According to HSE06, the (Ca_Ga + Mg_Ga) complex in wurtzite GaN (charge -1, spin 1/2, about Cs symmetry, nucleus: Ga with 4 N at 1.93 to 1.95 Å, 4.65 Å from the atom with the most spin, mean of 2 alike) has a nuclear quadrupole coupling constant (NQCC) of gallium-69 of -3.66 MHz, an electric field gradient asymmetry parameter of 0.54, a net unpaired spin inside the atomic Voronoi polyhedron of 0.003 electrons, a N_p↑ − N_p↓ in the atom's PAW sphere of 0.003 electrons and a d contribution to the site's PAW-sphere spin magnetisation of 0.001 electrons.